Simulation summary

formula & symmetry & functional & remark & result \\
\hline
La$_2$NS & No. 166 & DFT-r2SCAN & - & unscreened free-electron (Drude) plasma energy 3.94 eV; minimum unscreened plasma energy over polarizations 3.71 eV; lowest volume plasmon energy E$_p$ 1.84 eV; interband threshold energy E$_{ib}$ 0.40 eV; width of the transparency window above the plasmon 0.00 eV; opaque-surface solar absorptance α$_{sol}$ 57 % \\
ErCrTeO$_6$ & No. 163 & DFT-HSE06 & 4f levels left out & calculated E$_g$ 4.47 eV \\
Nb$_2$CrMn & No. 123 & DFT-r2SCAN & - & mean Bader charge on niobium atoms 0.53 e; mean Bader charge on chromium atoms -0.34 e; mean Bader charge on manganese atoms -0.73 e \\
C28H24Cu2N6O12 & P-1 & r2SCAN+rVV10 & - & mean Bader charge on nitrogen atoms -0.59 e; mean Bader charge on hydrogen atoms 0.19 e; mean Bader charge on copper atoms 1.22 e; mean Bader charge on carbon atoms 0.27 e; mean Bader charge on oxygen atoms -0.92 e \\
Ba$_3$Pt$_2$Sn$_7$ & No. 65 & DFT-r2SCAN & - & Ba 5p orbital occupancy per atom 6.0; normalized first moment of the occupied Ba 5p projected density of states about E$_F$ -13.54 eV; Pt 5d orbital occupancy per atom 9.1; normalized first moment of the occupied Pt 5d projected density of states about E$_F$ -3.39 eV; Sn 5s orbital occupancy per atom 1.6; normalized first moment of the occupied Sn 5s projected density of states about E$_F$ -7.08 eV \\
ScZn$_{17}$Al & No. 160 & DFT-r2SCAN & - & unscreened free-electron (Drude) plasma energy 4.61 eV; lowest volume plasmon energy E$_p$ 12.48 eV; plasmonic figure of merit −ε′/ε″ at 633 nm 0.30; opaque-surface solar absorptance α$_{sol}$ 27 %; luminous transmittance of a 10 nm thick film 10 %; hyperbolic spectral bandwidth Δ(ħω) 0.00 eV \\
KAuUSe$_3$ & No. 63 & r2SCAN+rVV10 & - & ΔH$_f$ -1.22 eV per atom \\
Ba$_4$AlAs$_4$ & No. 137 & r2SCAN+rVV10 & - & ε$_2$ at 0.5 eV excluding the intraband (Drude) term 12; ε$_2$ at 0.75 eV excluding the intraband (Drude) term 3.1; ε$_2$ at 1 eV excluding the intraband (Drude) term 3.0; ε$_2$ at 1.25 eV excluding the intraband (Drude) term 2.3; ε$_2$ at 1.5 eV excluding the intraband (Drude) term 2.7; ε$_2$ at 2 eV excluding the intraband (Drude) term 4.3 \\
LuAu$_2$ & No. 139 & DFT-r2SCAN & - & reflectivity at 450 nm 40 %; reflectivity at 550 nm 58 %; reflectivity at 633 nm 55 %; reflectivity at 650 nm 54 % \\
U$_{3}$RhRb$_{2}$O$_{12}$ & R$\bar{3}$m & r2SCAN shifted to the HSE06 gap & - & long-wavelength index of refraction 2.26; ion-clamped dielectric constant 5.09; refractive index at 589 nm 2.29; Δn(λ → ∞) 0.228; birefringence Δn at 589 nm 0.408; optical absorption edge at 1 μm⁻¹ (direct transitions only) 1.58 eV \\
ZnPt$_{3}$B & R$\bar{3}$m & DFT-r2SCAN & - & bulk elastic modulus 187 GPa \\
RbHTeOF$_4$ & No. 15 & DFT-r2SCAN & - & main component V$_{zz}$ of the EFG tensor at Rb 2.69 ×10²¹ V/m²; (V$_{xx}$ − V$_{yy}$)/V$_{zz}$ at the Rb site 0.65; magnitude of the Rb quadrupole coupling constant 8.68 MHz; highest-frequency Rb NQR line 4.63 MHz; main component V$_{zz}$ of the EFG tensor at H 3.36 ×10²¹ V/m²; (V$_{xx}$ − V$_{yy}$)/V$_{zz}$ at the H site 0.12 \\